Computed values

crystalline Ti$_{3}$TaN$_{4}$/HfSiO$_{4}$, with 4.5 interfacial O atoms per nm² / r2SCAN with HSE06 band edges (remark: a learned potential made the glass; doubtful) / p-type Schottky barrier 3.24 eV